Fe3Zr2Si [P63/mmc], Sr as a dilute alloying solute / DFT-r2SCAN (remark: it replaces Zr) / heat of solution at saturation: 3.09 eV / change of volume: 8.4 Å³ per solute atom / solute moment: -0.2 μB
Bi2S6O21 [P-1], magnesium incorporated on the bismuth sublattice (MgBi), Wyckoff 2i, x = 0.34, y = 0.41, z = 0.72, growth conditions giving the defect its lowest formation energy / r²SCAN+rVV10 with HSE06 band edges (remark: further charges may be stable) / formation energy with Fermi level in mid gap: 0.34 eV